DFT results

Calculations on monoclinic CsBiO2 [C2/c, monoclinic] with DFT-HSE06 yield a volume of 25.3 Å³/atom.

Calculations on Li2Ca3Ge2Te6 [R-3m] with r2SCAN+rVV10 yield an energy above competing phases of 68 meV/atom.

With a learned potential, which relaxed it where DFT didn't, we obtain for hexagonal YIr3BeGe [P-6m2, hexagonal] a volume, as a learned potential alone relaxes it of 15.65 Å³ per atom, a formation energy, as a learned potential alone relaxes it of -0.673 eV per atom and an energy above rivals, as a learned potential alone relaxes it of 92 meV per atom.

Calculations on tetragonal Li3UF6 [P4mm, tetragonal] with r2SCAN+U (remark: the magnetic order is undecided) yield a net moment of 0.30 μB/atom.